When WOCl4 adsorbed on Si(100)-(2×1), with one Cl on each dimer atom (coverage 0.85 per nm², intact) is calculated with r2SCAN+rVV10, the shortest bond from adsorbate W to surface Cl is 3.32 Å, the largest change in W-Cl bond length on adsorption is 0.010 Å and the largest change in W-O bond length on adsorption is -0.001 Å.